WO3 (R-3c) by r²SCAN → splitting of the top two valence bands 0.00 eV
Sr2YBiO6 (R-3) by r²SCAN → splitting of the top two valence bands 0.04 eV